Calculated properties

1. AsBiK6 (P-6m2, no. 187), -1% biaxial strain in the (10-10) plane: DFT-PBEsol strain energy per atom 0.654 meV/atom, mean in-plane stress σ_∥ (positive = tensile) -0.251 GPa
2. Hf5RhRu4 (P4/mmm, no. 123), +2% biaxial strain in the (001) plane: PET-OMat-S (machine-learned potential) strain energy per atom 15.52 meV/atom, mean in-plane stress σ_∥ (positive = tensile) 7.168 GPa
3. Ag2Al2S3Te (C2), +1.6% uniaxial strain along [001]: MS-PBEl strain energy per atom 0.704 meV/atom, axial stress under uniaxial loading (tensile positive) 0.603 GPa
4. Al4Pd5Y (P4/mmm, no. 123), +1.5% uniaxial strain along [100]: HISS (remark: doubtful: differences from other cells or methods may come from unequal k-meshes, smearings or other settings) strain energy per atom 0.491 meV/atom, axial stress under uniaxial loading (tensile positive) 0.545 GPa
5. PTa (I4_1md, no. 109), -1.5% biaxial strain in the (100) plane: vdW-DF-cx strain energy per atom 7.654 meV/atom, mean in-plane stress σ_∥ (positive = tensile) -5.343 GPa
6. GeN8PbSi4 (I-4, no. 82), +3% shear strain between [100] and [001]: DFT-PBEsol strain energy per atom 4.274 meV/atom, shear stress component 4.221 GPa
7. NO2SrTa (Pmc2_1, no. 26), +2% uniaxial strain along [010], other dimensions held: PET-MAD-S 1.6 (machine-learned potential) strain energy per atom 3.742 meV/atom, axial stress under uniaxial loading (tensile positive) 4.083 GPa
8. ordered HfGe0.5Si0.5O4 (I-4, no. 82), +1.5% biaxial strain in the (001) plane, other dimensions held: DFT-PBEsol strain energy per atom 8.076 meV/atom, mean in-plane stress σ_∥ (positive = tensile) 8.952 GPa